Crystal  Symmetry  Method  Result
ScPtSi  Pnma, No. 62  r²SCAN  interband ε2 (0.5 eV) 43; interband ε2 (0.75 eV) 23; interband ε2 (1 eV) 25; interband ε2 (1.25 eV) 23; interband ε2 (1.5 eV) 19; interband ε2 (2 eV) 13
CaIr2Ga2  I4/mmm, No. 139  r²SCAN  interband ε2 (0.5 eV) 53; interband ε2 (0.75 eV) 27; interband ε2 (1 eV) 16; interband ε2 (1.25 eV) 16; interband ε2 (1.5 eV) 20; interband ε2 (2 eV) 28
Ta4C2SbP  P-6m2, No. 187  r²SCAN  interband ε2 (3 eV) 15; interband ε2 (5 eV) 13
Au5Zn4Ga  P4/mmm, No. 123  r²SCAN  interband ε2 (3 eV) 8.5; interband ε2 (5 eV) 3.4